DFT results

Zn₂Ni₃Y in P6/mmm was studied in BEEF-vdW, where its volume equals 15 Å³/atom.
Within rSCAN, Sr2TiPbO6 in Fm-3m is found to have a calculated band gap of 2.3 eV.
Within r2SCAN+SOC, SrAg4Sb2 in R-3m (+2% uniaxial strain along [11-20]) is found to have a density of states within about 0.2 eV of the Fermi level of 0.114 states/eV per atom.
Cu₄AlTa in F-43m was studied in SevenNet-l3i5 (machine-learned potential) (remark: without LO-TO splitting), where its highest zone-center phonon frequency equals 371 cm-1.